Computed values

| Formula | Symmetry | Theory | Result |
|---|---|---|---|
| LiLa₂CCl₂(101̄2) | P3̄m1 | r2SCAN | surface energy 0.54 J/m2 |
| antifluorite lithium selenide | Fm3̄m | HSE06 | calculated least direct gap 4.44 eV |